DFT results

According to r2SCAN-D4//ωB97X-D3(BJ), the gas-phase dissociative electron attachment e⁻ + MoCl4(NCMe)2 → MoCl3(NCMe)2⁻ (as loosely held pieces) + Cl (NCMe: acetonitrile) (remark: not checked against measurements) has a thermochemical threshold energy at 0 K of 1.48 eV.
According to optB88-vdW//r2SCAN+rVV10, the reaction WF6 → WF5* + F* (opening one of the surface's Si-N bonds) on a-Si3N4 slab terminated by NH2 (4.3 nm⁻²) and NH (4.3 nm⁻²) (in-plane cell area 1.16 nm²) (remark: r2SCAN+rVV10 missed its lab check on barriers; a higher saddle may lie on the way; an unconfirmed saddle; its edge-sharing tetrahedra may be unusually reactive; one patch of a glass that a learned potential made; the slab has a lower form) has a transition-state energy (relative to the separated reactants) of -0.47 eV.
At the PW6B95-D3(BJ)//ωB97X-D3(BJ) level, the gas-phase oxidative addition Rh(Me-amd)(CO)2 + H2 → RhH2(Me-amd)(CO)2 (Me-amd: N,N'-dimethylacetamidinate) (remark: the same calculation in ωB97M-V missed its lab check on activation energies) shows an activation enthalpy at 298 K (from separated reactants, singlet path) of 87.1 kJ/mol.
According to rev-vdW-DF2 on r2SCAN+rVV10 geometries, the reaction Si-O + HF → Si-F + H-O of one molecule with one Si-O bond in amorphous SiO_x (x = 1.5) in a supercell of composition Si44O66 (arithmetic mean across 3 typical bonds) (remark: the same calculation in r2SCAN+rVV10 missed its lab check on reaction energies; the glass is a bond-switching model) has a reaction energy (from the free gas and the empty glass, negative if favourable) of 0.36 eV.
According to CCSD(T)//ωB97X-D3(BJ), the gas-phase dissociative ionization e⁻ + MoCpH2 → MoCpH⁺ + H + 2 e⁻ (remark: not checked against measurements) has a thermochemical threshold energy at 0 K of 9.15 eV.
According to RPBE on rescaled r2SCAN geometries, B bound to the Si vacancy in RuSi in Pm-3m, no. 221 (B coordinated by 4 Ru and 1 Si, vacancy formation energy included, B referenced to α-rhombohedral boron and removed Si to elemental Si) (remark: not checked against measurements) has a solution energy (without zero-point energy) of 1.61 eV.
According to scalar-relativistic CCSD(T), the isolated neutral Ru–Pb diatomic system (lowest electronic state found, relative to the separated-atom limit) (remark: not checked against measurements; lacks spin-orbit coupling, which matters here) has an interaction energy (2.4 Å apart) of -2.207 eV.
At the ωB97M-V//r2SCAN+rVV10 level, the reaction Si* + H(Me2amd)(g) → Si(Me2amd)* + H* (on O) (Me2amd = N,N'-dimethylacetamidinate) at a top Si atom (originally bonded to 4 O) on a-SiO2, 1.4 free OH per square nanometre (1.45 nm² slab cell) (remark: not checked against measurements; a state may be metastable; one patch of a glass that a learned potential made; the site is in a strained three-membered ring; the surface is metastable, as it has a lower form) shows a reaction energy of the ligand's uptake of -1.57 eV.